First-principles data

Ta15GeCo8 [Imm2] was studied in DFT (r2SCAN), where its unit-cell parameter a equals 8.582 Å, its b equals 9.907 Å and its c lattice constant equals 8.575 Å.
Fe2AlSi [P4/mmm] was studied in MACE-MPA-0 (machine-learned potential), where its second-order elastic constant C44 equals 149.2 GPa, its Poisson's ratio νH in the Hill approximation equals 0.260, its longitudinal wave velocity of the polycrystalline aggregate equals 7.901 km s⁻¹, its shear sound speed (polycrystalline) equals 4.502 km s⁻¹ and its Debye characteristic temperature from elastic data equals 672.9 K.
Within optB86b-vdW, a sheet of Y2CI2 [P-3m1] (3 layers) is found to have an electron affinity χ of 4.76 eV.
Within PET-MAD-S 1.6 (machine-learned potential), Zn2AuPt3 [P4/mmm] (remark: without LO-TO splitting) is found to have a highest optical phonon frequency at Γ of 223 cm-1.
Neutral iodine on the chlorine site (site 2 of 3) in VCl2I [Amm2] (32-atom cell) was studied in r2SCAN+D3(BJ), where its average outward movement of the atoms coordinating the defect site equals 0.019 Å and its maximum host-atom displacement equals 0.070 Å.
A two-dimensional (2D) nanosheet of AlCrSe3 [Cmc21] (2 layers) was studied in rVV10, where its IP equals 5.77 eV.
Within WC, the (11-20) surface plane of hexagonal TaB2 (9.3 Å film) (remark: doubtful: it includes the strain energy of another functional's geometry) is found to have a specific surface energy of 2.62 J/m^2.
V2Sr3O8 [R-3m] was studied in mBJ, where its me* equals 3.01 m_0.
Neutral gallium on the ruthenium site in Ga2IrRuSr [I-4m2] (25-atom cell) was studied in HISS, where its density of states N(E) averaged over approximately EF ± 0.4 eV equals 0.292 states/eV per atom.
ZnHgPbS3 [C2] was studied in DFT-PBEsol, where its volume equals 22.2 Å3/atom.
Within OFR2, BaCuSi [P213] is found to have a density of states N(E) averaged over approximately EF ± 0.4 eV of 0.560 states/eV per atom.
Within DFT (r2SCAN), the (001) surface plane of BiYO4 [P2/c] (5.4 Å film) is found to have a theoretical VBM–CBM gap of 1.92 eV.
Titanium substituting for vanadium in a sheet of CdV2Br6 (1 in 10) was studied in DFT (r2SCAN), where its substitutional energy equals -0.20 eV.
A neutral aluminum vacancy (12-fold site) in Al6CoSi2 [P31m] (27-atom cell, from the pure elements) was studied in PET-MAD-S 1.6 (machine-learned potential), where its ΔEf equals 1.39 eV.
I substituting for Se in Y5SnSe4 [I4/m] (1 in 12) was studied in r2SCAN+SOC, where its density of states N(E) averaged over approximately EF ± 0.4 eV equals 0.422 states/eV per atom.
A neutral barium vacancy (next to 3 Br, 1 Pd and 2 Pt) in PdPtBa4Br2 [P2/m] (32-atom cell) was studied in DFT-PBEsol, where its density of states N(E) averaged over approximately EF ± 0.4 eV equals 0.500 states/eV per atom.
Within HSE06+D3(BJ), a two-dimensional (2D) nanosheet of GeSeTe [C2/m] (1 layer) (remark: doubtful: it includes the strain energy of another functional's geometry) is found to have a formation energy from the elements of 0.05 eV per atom.
Arsenic substituting for germanium in Cu2GeTe3 [Cm] (1 in 5) was studied in DFT-PBEsol (remark: doubtful: the average over energy may be far from the value at the Fermi level itself, and can even change the other way), where its density of states N(E) averaged over approximately EF ± 0.4 eV equals 0.268 states/eV per atom.
Within DFT-PBEsol, NiCuFe2Nb6 [Fmm2] is found to have a density of states N(E) averaged over approximately EF ± 0.4 eV of 1.126 states/eV per atom and an E_mix (ref. Nb3FeCu and Nb3FeNi, both Fmmm) of -0.608 meV per atom.
Neutral sulfur on the tin site (site 1 of 4) in ordered SnS0.75Se0.5Te0.75 [P3m1] (36-atom cell) was studied in OFR2, where its density of states N(E) averaged over approximately EF ± 0.4 eV equals 0.208 states/eV per atom.
Within DFT-PBEsol, AlCoMo3Nb3 [R3] is found to have a density of states N(E) averaged over approximately EF ± 0.4 eV of 1.048 states/eV per atom, a spin polarization around the Fermi energy of 0.94 % and a largest local magnetic moment (spin contribution) of 1.012 μ_B.
Within DFT-PBEsol, the (010) surface plane of Ag2SiSeTe2 [Cmc21] (3.7 Å film) is found to have an IP of 5.15 eV.
Within DFT (r2SCAN), Nb8Ti [C2/m] is found to have a density of states N(E) averaged over approximately EF ± 0.4 eV of 1.383 states/eV per atom.
Within PET-OMat-S (machine-learned potential), ZrTi2Ir [Ama2] (remark: doubtful: the cell and its end members may not have kept one structure) is found to have an E_mix (ref. Ti3Ir and Zr3Ir, both Pm-3n) of 36.86 meV per atom.